Computed values

5-layer stack of WSe2 in AbA BaB CbC BcB CbC stacking, sites lettered from the bottom, anions in capitals by r²SCAN+rVV10 -> interplanar spacing across the van der Waals gap between layers 1 and 2 from the bottom 3.267 angstrom, interplanar spacing across the van der Waals gap between layers 2 and 3 from the bottom 3.275 angstrom, interplanar spacing across the van der Waals gap between layers 3 and 4 from the bottom 3.262 angstrom, interplanar spacing across the van der Waals gap between layers 4 and 5 from the bottom 3.268 angstrom
5-layer stack of MoS2 in AbA CaC AbA CaC AcA stacking, sites lettered from the bottom, anions in capitals by r²SCAN+rVV10 -> interplanar spacing across the van der Waals gap between layers 1 and 2 from the bottom 3.101 angstrom, interplanar spacing across the van der Waals gap between layers 2 and 3 from the bottom 3.092 angstrom, interplanar spacing across the van der Waals gap between layers 3 and 4 from the bottom 3.092 angstrom, interplanar spacing across the van der Waals gap between layers 4 and 5 from the bottom 3.119 angstrom
5-layer stack of BN in Ab Bc Ca Bc Cb stacking, sites lettered from the bottom, anions in capitals by rev-vdW-DF2 (remark: not checked against measurements) -> interplanar spacing across the van der Waals gap between layers 1 and 2 from the bottom 3.272 angstrom, interplanar spacing across the van der Waals gap between layers 2 and 3 from the bottom 3.261 angstrom, interplanar spacing across the van der Waals gap between layers 3 and 4 from the bottom 3.258 angstrom, interplanar spacing across the van der Waals gap between layers 4 and 5 from the bottom 3.285 angstrom
a 5-layer stack of WS2 in AbA BcB CaC BcB CbC stacking, sites lettered from the bottom, anions in capitals by LDA (remark: not checked against measurements) -> interplanar spacing across the van der Waals gap between layers 1 and 2 from the bottom 2.936 angstrom, interplanar spacing across the van der Waals gap between layers 2 and 3 from the bottom 2.940 angstrom, interplanar spacing across the van der Waals gap between layers 3 and 4 from the bottom 2.942 angstrom, interplanar spacing across the van der Waals gap between layers 4 and 5 from the bottom 2.949 angstrom
a 4-layer stack of MoSe2 in AbA BaB AbA BaB stacking, sites lettered from the bottom, anions in capitals by optB86b-vdW (remark: not checked against measurements) -> interplanar spacing across the van der Waals gap between layers 1 and 2 from the bottom 3.174 angstrom, interplanar spacing across the van der Waals gap between layers 2 and 3 from the bottom 3.176 angstrom, interplanar spacing across the van der Waals gap between layers 3 and 4 from the bottom 3.174 angstrom